Crystal & Space group & Case & Functional & Remark & Result \\
\hline
HgCu2SiS2Se2 & Fmm2 & - & TASK & - & electron band mass 0.20 mₑ \\
CaAl2S4 & P-42m & - & HSE06 & - & ΔH_f -1.5 eV atom⁻¹ \\
beta-Co2As2O7 & C2/m & at 10 GPa & r²SCAN & without LO-TO splitting & maximum zone-center phonon frequency (no LO-TO splitting) 1055 cm^-1 \\
RbGaGeCl6 & P312 & - & HSE06 & - & theoretical electronic band gap 3.9 eV \\